Computed values

Q: What does r2SCAN molecular dynamics give for the recoil ejection of SiH from the surface of 2×1 reconstructed Si₀.₅Ge₀.₅(100) surface, each dimer atom bearing one H, with O added at a density of 0.8 per square nanometre (kick along the outward normal to the group SiH as a whole, which has 1 Si-Si, 1 Si-Ge and 1 Si-O bonds to the surface and whose Si lies 1.38 Å below the highest atom, 1.22 nm² cell at 0 K, one trajectory after a recoil of 11.85 eV)?
A: The rise of the SiH (at 6.12 fs) is 0.53 Å, the rise of the SiH (at 12.2 fs) is 1.00 Å, the rise of the SiH (at 20.71 fs) is 1.55 Å, the rise of the SiH (at 29.8 fs) is 2.01 Å, the rise of the SiH (at 42.01 fs) is 2.51 Å and the rise of the SiH (at 57.04 fs) is 3.02 Å.